Computed values

adsorbate-free hexagonal La$_2$O$_3$(0001), surface O atom (bonded to N of the adsorbate; 2.7 Å above the adsorbate-free surface's top heavy atom) beside reacted NF3 (split into NO (with O from the slab, on La and O) and 3 × F (on La)), adsorbed at a surface density of 0.83 × 10¹⁴ per cm²; r2SCAN on r2SCAN+rVV10 geometries (remark: other products may be lower); ground-state QTAIM charge of O: -0.49 e
Ru diffusion along the coincidence interface of Cu(111) with Ti(0001), matched at 4:3 surface cells, rotated by 30°, Ti strained by -0.6% and -0.6%; PBEsol (remark: the same calculation in r2SCAN missed its lab check; an idealized interface); excess energy of Ru on a substitutional site over the most favorable Ru configuration there: 0.00 eV
tetragonal SrTiO3 (I4/mcm), Tc on Ti's site, charge -1, spin 1, about C2h symmetry, nucleus: O with 1 Ti at 1.87 Å, 1 Tc at 2.01 Å and 2 Sr at 2.70 to 2.71 Å, 2.01 Å from the atom with the most spin, mean of 2 alike; HSE06 (remark: some of the distortion may be the host's own); ¹⁷O A-tensor eigenvalue of smallest magnitude: -2.04 MHz; ¹⁷O principal hyperfine coupling constant (middle by magnitude): -2.59 MHz; ¹⁷O principal hyperfine coupling constant (largest in magnitude): 4.70 MHz; core-polarization contribution to the ¹⁷O isotropic hyperfine coupling constant: 2.96 MHz
cobalt silicide (CoSi$_2$) (Fm$\bar{3}$m), vacancy-mediated Pd diffusion, starting from Pd_Si + V_Si, lowest-energy pair with Pd moved to the Co site; RPBE on r2SCAN geometries (remark: not checked against measurements; a structure wasn't relaxed in its final electronic state; the host rearranges differently round the pair and the lone vacancy); vacancy–solute binding energy, positive for attraction: 0.79 eV